According to PET-OMat-S (machine-learned potential), cubic NiRu<sub>3</sub>Si<sub>8</sub> (Pm-3m, no. 221) has a shear modulus (VRH average) of 50.69 GPa, an aggregate Young's modulus Y (VRH) of 137.6 GPa, a max. Γ phonon freq. (computed cell) of 364.1 1/cm and an alloy formation enthalpy from the Fm-3m parent compounds NiSi<sub>2</sub> and RuSi<sub>2</sub> of -19.09 meV atom⁻¹.
At the PET-OMat-S (machine-learned potential) level, monoclinic CoPtNi<sub>2</sub>Si<sub>4</sub> (Pm, no. 6) shows a shear modulus (VRH average) of 72.91 GPa, an aggregate Young's modulus Y (VRH) of 191.9 GPa and a ν<sub>VRH</sub> of 0.316.
According to MACE-MPA-0 (machine-learned potential), triclinic ordered TiSn<sub>0.5</sub>Ge<sub>0.5</sub>O<sub>4</sub> (P-1, no. 2) has a shear modulus (VRH average) of 103.2 GPa, an aggregate Young's modulus Y (VRH) of 262.8 GPa, a max. Γ phonon freq. (computed cell) of 757.8 1/cm, a ν<sub>VRH</sub> of 0.273, a polycrystalline longitudinal sound velocity of 7.922 km/s and an aggregate shear-wave velocity V<sub>S</sub> of 4.425 km/s.
According to PET-OMAD-S (machine-learned potential), monoclinic ordered In<sub>0.4</sub>Ga<sub>0.4</sub>Al<sub>0.2</sub>P (Cm, no. 8) has a shear modulus (VRH average) of 36.68 GPa and an aggregate Young's modulus Y (VRH) of 94.29 GPa.